LAK run on CoPdSe3 (space group R3c) finished: density of states within about 0.2 eV of the Fermi level = 0.567 states/eV per atom
MGGAC run on CrPt4 (space group P-1), -3.6% biaxial strain parallel to (100), zero out-of-plane strain finished: density of states within about 0.4 eV of the Fermi level = 0.996 states/eV per atom, largest spin moment on one atom = 2.970 μB